Compound, Space group, System, Theory, Result
tetragonal Hf₃Ge, "P4₂/n, #86", (110) slab, "BEEF-vdW, on RPBE's structures", adsorption energy of H by BEEF-vdW -0.86 eV
tetragonal Nb₃B₂, "P4/mbm, #127", (201) slab, "BEEF-vdW, on RPBE's structures", adsorption energy of H by BEEF-vdW -0.96 eV
BaNi3Si2, P63/mmc, (0001) surface, "BEEF-vdW, on RPBE's structures", adsorption energy of H by BEEF-vdW -0.37 eV; adsorption energy of CO by BEEF-vdW -1.30 eV; adsorption energy of H less that of CO by BEEF-vdW 0.93 eV
cubic Ta₅AuS, "F4̄3m, #216", (111) slab, "BEEF-vdW, on RPBE's structures", adsorption energy of H by BEEF-vdW -0.88 eV
cubic PdSbTe, "P2₁3, #198", (100) slab, "BEEF-vdW, on RPBE's structures", adsorption energy of H by BEEF-vdW 0.39 eV; adsorption energy of S by BEEF-vdW 0.12 eV; adsorption energy of H less that of S by BEEF-vdW 0.27 eV
Nb2InC MAX phase, P63/mmc, (0001) surface, "BEEF-vdW, on RPBE's structures", adsorption energy of H by BEEF-vdW -1.05 eV; adsorption energy of OH by BEEF-vdW -2.09 eV; adsorption energy of H less that of OH by BEEF-vdW 1.04 eV
monoclinic Ti₄CO₅, "C2/m, #12", (001) slab, "BEEF-vdW, on RPBE's structures", adsorption energy of H by BEEF-vdW -0.29 eV
tetragonal Ti₃Si₂, "P4/mbm, #127", (211) slab, "BEEF-vdW, on RPBE's structures", adsorption energy of H by BEEF-vdW -1.14 eV; adsorption energy of S by BEEF-vdW -3.17 eV; adsorption energy of H less that of S by BEEF-vdW 2.03 eV
cubic Fe₁₁Si₅, "Pm3̄m, #221", (110) slab, "BEEF-vdW, on RPBE's structures", adsorption energy of H by BEEF-vdW -0.67 eV; adsorption energy of S by BEEF-vdW -2.47 eV; adsorption energy of H less that of S by BEEF-vdW 1.80 eV
tetragonal ScZr₂Si₂, "P4/mbm, #127", (310) slab, "BEEF-vdW, on RPBE's structures", adsorption energy of H by BEEF-vdW -1.11 eV